With DFT (r2SCAN), we obtain for cubic RuW2Ta (F-43m, no. 216) a density of 17.08 g/cm³, a mean distance to the nearest neighbour of 2.738 Å, a lattice constant a of 6.322 Å and a mean distance from the W site to its 8 nearest neighbours of 2.738 Å.

Calculations on Co2SbAsSe2 (P21) with hybrid DFT (HSE06) yield a density of 7.808 g/cm³, a mean distance to the nearest neighbour of 2.409 Å, a lattice constant a of 5.852 Å, a lattice constant b of 5.851 Å, a lattice constant c of 5.871 Å and a β of the conventional cell of 90.70 °.

Calculations on SrHgAsI (R-3m) with r2SCAN+D3(BJ) yield a density of 6.248 g/cm³, a mean distance to the nearest neighbour of 2.969 Å, a lattice constant a of 4.541 Å and a mean distance from the Hg site to its 4 nearest neighbours of 2.768 Å.

Measurements on Mn2GaC (P63/mmc) find a density of 6.96 g/cm³ (theoretical density from lattice parameters). With DFT (r2SCAN), we obtain for Mn2GaC (C2/m) a density of 6.998 g/cm³, a mean distance to the nearest neighbour of 2.155 Å, a lattice constant a of 4.977 Å, a lattice constant b of 2.874 Å, a lattice constant c of 6.571 Å and a β of the conventional cell of 104.7 °.

Calculations on zinc-blende Si0.5Ge0.5 (+1.5% uniaxial strain along [110]) with hybrid DFT (HSE06) yield a density of 3.875 g/cm³, a mean distance to the nearest neighbour of 2.405 Å, a shortest distance from Ge to its first shell of neighbours of 2.405 Å, a longest distance from Ge to its first shell of neighbours of 2.418 Å and a mean transverse strain of -0.285 %.

Calculations on trigonal Sn2Pt3Ti3Si (P3m1, no. 156) with DFT (r2SCAN) yield a density of 9.768 g/cm³, a mean distance to the nearest neighbour of 2.577 Å, a lattice constant a of 4.293 Å, a lattice constant c of 10.59 Å and a mean distance from the Sn site to its 4 nearest neighbours of 2.668 Å.

Calculations on orthorhombic GaPd2Pt (Fmmm, no. 69) with DFT (r2SCAN) yield a density of 13.36 g/cm³, a mean distance to the nearest neighbour of 2.561 Å, a lattice constant a of 7.440 Å, a lattice constant b of 7.730 Å, a lattice constant c of 8.262 Å and a mean distance from the Ga site to its 12 nearest neighbours of 2.777 Å.

Calculations on ZnSnF6 (R-3) with DFT (r2SCAN) yield a density of 5.530 g/cm³, a mean distance to the nearest neighbour of 2.023 Å, a lattice constant a of 6.611 Å, a lattice constant c of 7.094 Å and a mean distance from the Zn site to its 12 nearest neighbours of 2.562 Å.

With DFT (r2SCAN), we obtain for monoclinic Zn4Y3LaCa4 (Cm, no. 8) a density of 3.969 g/cm³, a mean distance to the nearest neighbour of 3.075 Å, a lattice constant a of 10.26 Å, a lattice constant b of 10.26 Å, a lattice constant c of 7.063 Å and a β of the conventional cell of 111.3 °.

Calculations on orthorhombic ZnPt3 (Cmmm, no. 65) with DFT (r2SCAN) yield a density of 18.25 g/cm³, a mean distance to the nearest neighbour of 2.736 Å, a lattice constant a of 5.605 Å, a lattice constant b of 7.556 Å, a lattice constant c of 2.796 Å and a mean distance from the Zn site to its 12 nearest neighbours of 2.757 Å.

With DFT (r2SCAN), we obtain for Ca4Pd4ZnAg (C2/m) a density of 5.865 g/cm³, a mean distance to the nearest neighbour of 2.736 Å, a lattice constant a of 7.209 Å, a lattice constant b of 8.579 Å, a lattice constant c of 7.204 Å and a β of the conventional cell of 105.2 °.

With DFT (r2SCAN), we obtain for cubic ordered Mn3Al0.5Ga0.5N (Fm-3m, no. 225) a density of 6.176 g/cm³, a mean distance to the nearest neighbour of 2.132 Å, a lattice constant a of 7.877 Å and a mean distance from the Mn site to its 2 nearest neighbours of 1.969 Å.